| Crystal | Space group | System | Functional | Average DOS within approximately ±0.4 eV of the Fermi level [states/eV per atom] |
|---|---|---|---|---|
| D022 Pd<sub>3</sub>In | - | Y<sub>In</sub> defect, 12.5% Y-doped | DFT-HSE06 | 0.285 |
| Ga2 Mg1 Ru1 Sc4 | R-3m | V<sub>Sc</sub><sup>0</sup> defect (14-fold site), 32 atoms per supercell | DFT-r2SCAN | 0.461 |